r²SCAN predicts that Rh3Cu5 (space group R-3m) has a bulk modulus K of 196 GPa.